β-Ga₂O₃, Ti_Ga-Ca_Ga associate, charge +1, spin 1/2, on the Ga site with 6 O at a mean 2.00 Å and the Ga site with 6 O at a mean 2.00 Å, about C1 symmetry, nucleus: Ga with 6 O at 1.93 to 2.07 Å, 2.07 Å from the atom with the most spin; PBEsol on HSE06 geometries; ⁶⁹Ga quadrupole coupling constant: 10.3 MHz; Voronoi spin population of the atom: -0.004 electrons
α-GaN, V_N-Mn_Ga associate, charge +2, spin 3/2, about Cs symmetry, nucleus: Ga with 4 N at 1.93 to 1.98 Å, 3.08 Å from the atom with the most spin, mean of 2 alike; PBEsol on HSE06 geometries (remark: may be spin-contaminated); ⁶⁹Ga quadrupole coupling constant: 11.1 MHz; Voronoi spin population of the atom: 0.011 electrons
4H-SiC, Ga_Si-B_C associate, 4H polytype, charge -1, spin 1/2, on the hexagonal site of Si and the quasi-cubic site of C, about Cs symmetry, nucleus: Ga with 3 C at 1.98 Å and 1 B at 2.12 Å, part of the defect, 2.12 Å from the atom with the most spin; PBEsol on HSE06 geometries; ⁶⁹Ga quadrupole coupling constant: 31.1 MHz; Voronoi spin population of the atom: 0.131 electrons
α-Al₂O₃ in R-3c, No. 167, Mg_Al-Ga_Al associate, charge +2, spin 3/2, about C1 symmetry, nucleus: Ga with 6 O at 1.87 to 2.08 Å, part of the defect, 4.92 Å from the atom with the most spin; DD-PBE0 on HSE06 geometries (remark: the sign means little, as η is near 1); ⁶⁹Ga quadrupole coupling constant: 13.3 MHz
rutile SnO2 in P42/mnm, F on O's site next to Ga on Sn's site, charge +1, spin 1/2, about Cs symmetry, nucleus: Ga with 5 O at 1.89 to 2.18 Å, part of the defect, 2.18 Å from the atom with the most spin; HSE; ⁶⁹Ga quadrupole coupling constant: 33.4 MHz; electric field gradient asymmetry parameter: 0.16; Voronoi spin population of the atom: -0.007 electrons; local s-channel spin population (PAW-sphere projection): -0.002 electrons; p contribution to the site's PAW-sphere spin magnetisation: -0.004 electrons; d-projected spin magnetization within the atom's PAW sphere: -0.002 electrons